Calculated properties

Crystal, Space group, Method, Calculated Eg^dir [eV]
orthorhombic LiCsSO4, #62, BEEF-vdW, 5.24